When NbS2 (phase not stated) is measured, the formation enthalpy is -356 kJ/mol, or -1.23 eV/atom (298.15 K). Calculations on 2H-NbS2 [No. 194] with rev-vdW-DF2 (remark: doubtful: a label or description may not fit the structure that was computed) yield a ΔE_f of -1.2 eV/atom. Calculations on CoGe2 [No. 64] with DFT-PBEsol yield an atomic volume of 14 Å^3/atom. With DFT-PBEsol, we obtain for PtAu5 [No. 189] (remark: doubtful) an average nearest-neighbor distance ⟨d_NN⟩ of 2.819 angstrom and an average nearest-neighbor distance at the 12-coordinate Au site of 2.868 angstrom. With DFT-r2SCAN, we obtain for Ti4Mn3Fe [No. 123] (+3% biaxial strain in the (100) plane, other dimensions held) an electronic DOS in a window of about ±0.2 eV centered on the Fermi energy of 1.043 states/eV per atom and an average in-plane stress (tensile positive) of 12.23 GPa. With DFT-r2SCAN, we obtain for TiNi2Si6 [Immm] a d_max from Si to its first coordination shell of 2.852 angstrom. Calculations on Ba2LaTaO6 [No. 148] (-1% biaxial strain in the (11-20) plane) with DFT-r2SCAN (remark: doubtful: the cells may differ in a second way, such as a distortion that only some of them made, so their differences needn't come from the stated change) yield a harmonic average of the effective mass of holes over crystal directions of 1.571 m_e, a strain energy E_s of 1.636 meV per atom and an average in-plane stress (tensile positive) of -1.775 GPa. Calculations on Ti4Ru6Bi2SbAs [No. 8] with DFT-r2SCAN yield a calculated direct band gap of 0.520 eV. With PBE0, we obtain for Cd5HgS5Te [No. 156] (at 2 GPa) (remark: doubtful: the result may owe much to the strain of another method's geometry) a calculated direct band gap of 1.044 eV. Calculations on Ir3RuO8 [Immm] with AM05 yield an electronic DOS in a window of about ±0.4 eV centered on the Fermi energy of 0.477 states/eV per atom. With DFT-r2SCAN, we obtain for Mg4Pt2Ag [R-3m] (-1.6% biaxial strain in the (0001) plane) an out-of-plane strain normal to (0001) of 1.612 %. With vdW-DF3-opt1, we obtain for SrPdO3 [No. 194] a calculated band gap of 1.2 eV. With DFT-r2SCAN, we obtain for In2Sc3AlN6 [Pm] a polycrystalline transverse sound velocity of 4.744 km s⁻¹ and a θ_D from the mean sound velocity of 696.6 K. With PBEsol+DMFT, we obtain for HfNbSi2C4 [No. 156] a largest screened d-shell local moment in the paramagnetic phase of 0.081 μ_B, a largest instantaneous d-electron local moment of 1.613 μ_B and a quasiparticle mass enhancement of 1.030. With evGW@r2SCAN, we obtain for Na3Ag3Sb2 [No. 166] a calculated direct band gap of 0.981 eV and a median optical transition energy E_med of 2.480 eV. With DFT-HSE06, we obtain for Cu2MnGeS2Te2 [C2] a magnetization M of 0.6 μ_B/atom. Calculations on NiB4 [No. 166] with DFT (LDA) yield an electronic DOS in a window of about ±0.2 eV centered on the Fermi energy of 0.174 states/eV per atom. With rVV10, we obtain for VCdBr4 [No. 12] (spins parallel) a magnetization M of 0.5 μ_B/atom. Calculations on MgAgCl3 [No. 162] with PBE0 yield a calculated direct band gap of 5.430 eV. With r2SCAN-L, we obtain for MnRh2Ga [No. 225] (spins parallel) a maximum local spin moment of 3.628 μ_B. Calculations on K2CdSnCl6 [No. 146] with DD-RSH-CAM yield a calculated direct band gap of 4.760 eV. With DFT-PBEsol, we obtain for Ba2ZrTiO6 [P4/mmm] a D_calc of 6.213 g/cm3, an average nearest-neighbor distance ⟨d_NN⟩ of 2.169 angstrom, an a of 4.096 angstrom, a lattice constant c of 8.121 angstrom and an average nearest-neighbor distance at the 6-coordinate Ti site of 2.010 angstrom. Calculations on TaWV2C4 [C2/m] with DFT-PBEsol (remark: doubtful: the average over energy may be far from the value at the Fermi level itself, and can even change the other way) yield an electronic DOS in a window of about ±0.2 eV centered on the Fermi energy of 0.434 states/eV per atom. With GW (G₀W₀@PBEsol), we obtain for In7GaSe4S4 [No. 156] (at 0.5 GPa) a calculated direct band gap of 1.315 eV. Calculations on PdCu [No. 166] with PET-OMat-S (machine-learned potential) yield an E − E(CsCl-type) of 34.39 meV per atom. Calculations on TaNb2MoCo8 [No. 156] (at 10 GPa) with DFT-PBEsol yield an a of 4.628 angstrom, a lattice constant c of 7.544 angstrom, a D_calc of 11.09 g/cm3, an average nearest-neighbor distance ⟨d_NN⟩ of 2.428 angstrom, a shortest Mo–neighbor distance in the first coordination shell of 2.707 angstrom and a d_max from Mo to its first coordination shell of 2.825 angstrom. Calculations on HfZr3O8 [No. 121] (-0.75% biaxial strain in the (100) plane) with optB88-vdW yield a calculated direct band gap of 4.219 eV. Calculations on Mg2ScAs2 [No. 164] (-1% biaxial strain in the (10-10) plane) with rVV10 yield an electronic DOS in a window of about ±0.2 eV centered on the Fermi energy of 0.495 states/eV per atom, a strain energy E_s of 1.305 meV per atom and an average in-plane stress (tensile positive) of -1.033 GPa. Calculations on LuZrInAl [No. 99] with PET-OMAD-S (machine-learned potential) yield an atomic volume of 21 Å^3/atom. With TASK, we obtain for Ga2SeTe2 [Imm2] (+2.25% uniaxial strain along [100], other dimensions held) (remark: doubtful) a conduction-band effective mass of 0.23 m_e. In experiments on NaHS (R-3m), the density is 1.79 g/cm³ (given as specific gravity). Calculations on NaHS [No. 67] with r2SCAN+D3(BJ) yield a D_calc of 1.704 g/cm3, an average nearest-neighbor distance ⟨d_NN⟩ of 1.826 angstrom, an a of 7.451 angstrom, a cell length b of 7.456 angstrom, a lattice constant c of 3.934 angstrom and an average nearest-neighbor distance at the 2-coordinate Na site of 2.802 angstrom. With vdW-DF2, we obtain for CdGaSbSe [No. 160] an atomic volume of 33 Å^3/atom. Calculations on Hf3ZrO2Te2 [No. 156] with DFT-PBEsol yield a B_0 of 133 GPa.